ScMnGe (P4/nmm)
functional: r2SCAN
remark: doubtful
lowest q = 0 optical phonon frequency ν_opt (minus sign if imaginary): 121.6 cm⁻¹

Rh8Cu (I4/mmm)
functional: PBEsol
elastic modulus C33: 415.7 GPa
elastic modulus C44: 167.4 GPa
Hill-averaged Poisson ratio: 0.288
polycrystalline P-wave velocity: 6.109 km/s
v_t (polycrystal): 3.335 km/s
θ_D from elastic constants: 466.8 K

BaIrPtO6 (P312), (11-20) surface, 7.9 Å film
functional: HSE06
magnetization M: 0.0 μ_B/atom

orthorhombic AlGa2PtLa (Imm2)
functional: PET-OMat-S (machine-learned potential)
ΔE_f: -0.9 eV atom⁻¹

orthorhombic NiPtCo4Fe6 (Amm2), Al dopant on a Co site (AlCo) (next to 5 Co, 8 Fe and 1 Ni), 1 out of 12
functional: PBEsol
length of lattice vector a: 2.641 angstrom
length of lattice vector b: 6.583 angstrom
lattice parameter c: 15.77 angstrom
avg. dopant–NN distance (14 neighbors): 2.643 angstrom
relative change in volume per atom: 0.199 %

rhombohedral MgGaScO4 (R3m), Al dopant on a Mg site (AlMg), 1 out of 4
functional: r2SCAN
substitution energy: 0.5 eV

cubic Ni5AuSe8 (F-43m), neutral Se-site vacancy (VSe) (next to 4 Ni), supercell size: 28 atoms
functional: HSE06
mean density of states in a window of roughly ±0.4 eV centred on E_F: 0.383 states/eV per atom

monoclinic FeRb2I4 (P2_1)
functional: r2SCAN
length of lattice vector a: 7.848 angstrom
length of lattice vector b: 8.339 angstrom
lattice parameter c: 10.24 angstrom

rhombohedral Co3RhRu3(11-20) surface (R3m), 3.9 Å thick film
functional: PBEsol
work function: 4.5 eV

tetragonal Al5Ni2Co2Rh (P4/mmm)
functional: PBEsol
mean density of states in a window of roughly ±0.2 eV centred on E_F: 0.494 states/eV per atom
spin polarization near E_F: 4.83 %
largest local magnetic moment (spin contribution): 0.134 μB

triclinic GaInZn (P-1)
functional: HSE06
mean density of states in a window of roughly ±0.4 eV centred on E_F: 0.307 states/eV per atom

tetragonal AlCo8B3 (P422)
functional: r2SCAN
magnetization M: 0.9 μ_B/atom

cubic TlCl (thallium chloride) (Fm-3m), (001) slab, 12.7 Å thick film
functional: SCAN
ionization potential: 5.9 eV

monoclinic MoTa2HfC4(010) surface (C2/m), 6.3 Å thick film
functional: r2SCAN+SOC
remark: doubtful: it includes the strain energy of another functional's geometry
specific surface energy: 3.2 J/m^2

monoclinic Ge5Si2C (Pm), Al dopant on a Ge site (AlGe) (site 4 of 5), Al doping level: 5%
functional: LDA
mean density of states in a window of roughly ±0.4 eV centred on E_F: 0.149 states/eV per atom

monoclinic WHf3O8 (P2)
functional: r2SCAN
mean density of states in a window of roughly ±0.4 eV centred on E_F: 0.505 states/eV per atom

TlLi2Cl3, slab cut parallel to the (010) plane, slab thickness of about 8 Å, surface indexed in the ordered cell
functional: TASK
ionization potential: 6.5 eV

hexagonal BaRuO3 (barium ruthenate) (P6_3mc)
functional: PBEsol
mean density of states in a window of roughly ±0.4 eV centred on E_F: 0.581 states/eV per atom

tetragonal GaIn3As4 (P-4m2), neutral interstitial As (As_i), supercell size: 32 atoms
functional: r2SCAN0
calculated highest occupied to lowest unoccupied eigenvalue gap: 0.000 eV
largest local magnetic moment (spin contribution): 0.212 μB

ScInGaN3 (P-3m1), Si substituting for N (next to 3 Ga and 3 In), 1 in 24
functional: PBEsol
remark: doubtful
net spin magnetisation per cell: 0.123 μB
largest local magnetic moment (spin contribution): 0.026 μB

monoclinic SnAg5Mg6 (C2/m), neutral Mg-site vacancy (VMg) (14-fold site), 24-atom supercell, referenced to the pure elements
functional: r2SCAN
energy of formation: 1.2 eV

trigonal Ni2PtCoSi5 (P3m1), As dopant on a Si site (AsSi) (site 5 of 5), 1 out of 20
functional: r2SCAN
length of lattice vector a: 3.740 angstrom
lattice parameter c: 9.980 angstrom
avg. dopant–NN distance (4 neighbors): 2.335 angstrom
relative change in volume per atom: 1.042 %

rhombohedral Zn4CdS2Te3 (R3m)
functional: PBEsol+D3(BJ)
electron effective mass m*: 0.11 m_0

trigonal AlIn5As4Sb2 (P3m1), Pb dopant on an In site (PbIn) (site 2 of 5), 1 out of 15
functional: GAM
remark: doubtful
substitution energy: 0.8 eV

Sc6InAl5 (C2/m), Cd substituting for Al (site 3 of 3), 1 in 10
functional: r2SCAN
mean density of states in a window of roughly ±0.4 eV centred on E_F: 0.506 states/eV per atom

trigonal FeNaO6I(11-20) surface (P312), 7.5 Å thick film
functional: vdW-DF2
magnetization M: 0.2 μ_B/atom

La2Rh2In3 (C2/m)
functional: rMS-RPBEl
mean density of states in a window of roughly ±0.4 eV centred on E_F: 0.626 states/eV per atom

monoclinic In2BiSbTe6 (Pm)
functional: rVV10
calculated VBM–CBM gap: 0.0 eV

hexagonal perovskite Ta4Ba5O15, Hf dopant on a Ba site (HfBa) (site 1 of 3), 1 out of 5
functional: r2SCAN-L
remark: doubtful: it includes the strain energy of another functional's geometry
substitution energy: 4.2 eV

AlNbO4 (C2/c), (110) surface, 8.6 Å film
functional: HSE06
calculated minimum vertical band gap: 3.909 eV

orthorhombic WHfMn2O8 (Cmmm)
functional: PBEsol
remark: not the ground state
ΔE_f: -2.3 eV atom⁻¹

trigonal Bi4Sb2SeTe8 (P3m1)
functional: r2SCAN+D3(BJ)
length of lattice vector a: 4.330 angstrom
lattice parameter c: 30.91 angstrom